Computed values

Formula	Case	Functional	Remark	Electron affinity [eV]
MgPbO2	2D sheet, biaxially strained in plane by +1%	HSE06@PBE	doubtful	2.0
BiSb3Se4Te2	sheet, -0.8% biaxial strain in its plane	r²SCAN+rVV10	-	4.7
ZrTi2SnS8	2D sheet, biaxially strained in plane by +1%	PBEsol	-	5.9
In4Te2SeS	2D sheet, uniaxially strained by +0.75% along a shortest lattice vector	PBE	doubtful	4.3
GaCl3	2D sheet	r2SCAN	-	3.8
InSb3Se2Te4	2D sheet, lattice parameters set to BiSb3Se2Te4 values	PBE	doubtful	4.5
Ga2TeSe	2D sheet, uniaxially strained in-plane by +1%, normal to a shortest lattice vector	PBEsol	doubtful	4.2
Sn2GeSe6	2D sheet	LDA	-	5.5
Hf4PtS8TeSe	2D sheet, biaxially strained in plane by +0.75%	PBE	doubtful: the k-points may have missed a band edge, or a crossing of bands	5.0
WTe2	2D sheet, uniaxial strain of +1.6% in the sheet plane, transverse to the shortest primitive vector, no Poisson relaxation	RPBE	-	3.5
CrI2	sheet	PBE	-	4.3
CaCdCl4	sheet, +3% uniaxial strain in its plane, at right angles to a shortest lattice vector, other dimensions held	PBE	-	4.0